DFT results

With DFT (PBEsol), we obtain for a (100) slab of BaInGa<sub>2</sub>Ge (C2, monoclinic) (thickness t = 7.2 Å) a theoretical bandgap of 0.00 eV.

With HSE06 hybrid DFT, we obtain for ScV<sub>4</sub>Ru<sub>5</sub> (P4/mmm, tetragonal) a theoretical bandgap of 0.00 eV.